HSE06 predicts that Si substitutional at the Se site of freestanding single-layer 1T-SnSe₂ (remark: the same atoms are lower as another defect; not checked against measurements) has a formation energy when neutral (from diamond-structure Si and solid Se) of 2.43 eV.
r²SCAN+rVV10 predicts that free-standing 2H-MoTe₂ monolayer containing Co_Mo beside V_Te (remark: a lower bound, as the guest's own compounds aren't counted; not checked against measurements) has a defect formation energy in the neutral charge state, Mo-rich limit, hcp Co reference of 2.84 eV and a defect formation energy in the neutral charge state, Te-rich limit, hcp Co reference of 2.51 eV.
rev-vdW-DF2 predicts that free-standing 2H-WSe₂ monolayer containing Al_W beside V_Se (remark: not checked against measurements) has a formation energy when neutral (from fcc Al, bcc W and solid Se) of 4.05 eV.
r²SCAN+rVV10 predicts that interstitial W inside the layer in free-standing monolayer 2H-MoS2 (remark: the same atoms are lower as another defect; not checked against measurements) has a neutral defect formation energy referenced to bcc W of 4.87 eV.
HSE06 gives In on S's site in free-standing monolayer 1T-HfS2 (remark: depends on the cell's size; a lower bound, as the guest's own compounds aren't counted; not checked against measurements) a neutral defect formation energy under Hf-rich conditions, with μ_In referenced to solid In of 1.57 eV and a neutral defect formation energy under S-rich conditions, with μ_In referenced to solid In of 4.23 eV.
rev-vdW-DF2 predicts that Si adatom on free-standing monolayer InSe (remark: the same atoms are lower as another defect; not checked against measurements) has a formation energy when neutral (from diamond-structure Si) of 2.89 eV.
HSE06 predicts that bismuth atom replacing molybdenum in a free-standing 2H-MoSe₂ monolayer (remark: a lower bound, as the guest's own compounds aren't counted; not checked against measurements) has a neutral defect formation energy under Mo-rich conditions, with μ_Bi referenced to solid Bi of 5.65 eV and a neutral defect formation energy under Se-rich conditions, with μ_Bi referenced to solid Bi of 3.34 eV.
r²SCAN+rVV10 gives one In adatom on unsupported pentagonal single-layer PdSe₂ (remark: not checked against measurements) an E_form of the neutral state, In-rich limit (μ_In = bulk In) of 0.62 eV.
r²SCAN+rVV10 predicts that OH on S's site in free-standing monolayer SnS (puckered) (remark: not checked against measurements) has a formation energy when neutral (from O2 gas, H2 gas and α-S) of -0.74 eV.
r²SCAN+rVV10 predicts that an adatom of Al on free-standing monolayer antimonene (buckled honeycomb) (remark: depends on the cell's size; not checked against measurements) has a defect formation energy in the neutral charge state, with the Al chemical potential set by fcc Al of 1.30 eV.
HSE06 gives P on S's site in free-standing monolayer WS2 (2H) under 4% biaxial tension (remark: a lower bound, as the guest's own compounds aren't counted; not checked against measurements) a charge-neutral formation energy, W-rich limit, P from black phosphorus of 0.54 eV and a charge-neutral formation energy, S-rich limit, P from black phosphorus of 1.83 eV.